We ran binary-encounter-Bethe (BEB) theory on G0W0 levels//ωB97X-D3(BJ) on gaseous TeBr4 (name: tellurium tetrabromide) (remark: not checked against measurements) and found that its electron energy at the peak of the ionization cross section is 58 eV. We ran r2SCAN meta-GGA on H-containing S_Si complex near the interface of HfO2/SiO2 on Si0.75Ge0.25(001) coherently strained to Si (depth 2.5 Å in Si0.75Ge0.25 from interface 1, upper Si0.75Ge0.25(001)/SiO2 interface) (remark: one site in one model; includes a wider rearrangement of the stack; not checked against measurements) and found that its passivation reaction energy (negative if exothermic) exchanging atoms with H2 molecules (Fermi level at mid-gap of Si0.75Ge0.25) is -0.47 eV. We ran rev-vdW-DF2//r²SCAN+rVV10 on the reaction Y-O-H* + SiH3(NiPr2) → Y-O-SiH3* + HNiPr2 (next cycle's ligand exchange; following O-H* + YCp3 → O-Y(C5H5)2* + CpH and then O-Y(C5H5)2* + H2O → O-Y(C5H5)(OH)* + CpH and then O-Y(C5H5)(OH)* + H2O → O-Y(OH)2* + CpH; the grafted Y is bonded to three O and one OH of the surface) on α-cristobalite SiO2(101) surface with 4.9 single silanol groups/nm² (in-plane supercell area of 1.63 nm²) (remark: not checked against measurements; a surface group had already gained or lost an atom, unlike in the equation; the reference surface relaxed to a lower form; the starting fragment isn't quite the equation's) and found that its adsorption energy before reaction (negative if bound) is -0.71 eV, its reaction energy (from the separated reactants to the separated products) is -0.85 eV, its reaction energy (from the separated reactants to the adsorbed products, before desorption) is -1.25 eV and its desorption energy of the gaseous product is 0.40 eV. When an In atom (bonded to 5 O; 2.90 Å from the defect) at an O vacancy (charge +2; the missing O was bonded to 1 In and 2 Ga; nearest metals Ga at 2.6 Å, In at 2.7 Å, In at 2.9 Å, Ga at 2.9 Å and Ga at 3.5 Å) in amorphous In-Ga mixed oxide with a molar In-to-Ga ratio of 2:1 is calculated with HSE06 on r²SCAN geometries (remark: such values missed their lab check, which had only other elements; a learned potential made the glass; includes a lasting rearrangement of the glass; the sign means little, as η is near 1), the quadrupole coupling C_Q of ¹¹⁵In is 238 MHz.